- TaReTe4 (Pmmn): TM (remark: doubtful) direction-averaged hole mass m_h (harmonic mean) 0.995 m₀